[rev-vdW-DF2] TiPbS₂Se₂ (No. 156), (0001) biaxial strain, ε∥ = +1.5%, ε⊥ = 0 (remark: doubtful): D(E) averaged from about 0.2 eV below to about 0.2 eV above EF = 0.293 states/eV per atom
[DFT (PBE)] Sc₃CoC₄ (scandium cobalt carbide) (No. 71), (001) in-plane biaxial strain of -2%: D(E) averaged from about 0.2 eV below to about 0.2 eV above EF = 0.375 states/eV per atom, strain energy = 11.99 meV per atom, average in-plane stress (tensile positive) = -8.743 GPa
[DFT (r2SCAN)] intermetallic Al₂MnNi (No. 123): D(E) averaged from about 0.2 eV below to about 0.2 eV above EF = 0.472 states/eV per atom, average band velocity magnitude at EF = 4.719 10⁵ m/s, spin polarization near the Fermi level = 8.00 %, maximum spin magnetic moment on a single atom = 2.873 Bohr magnetons
[LDA (VWN)] Li₂PbNBi (No. 99): D(E) averaged from about 0.2 eV below to about 0.2 eV above EF = 0.112 states/eV per atom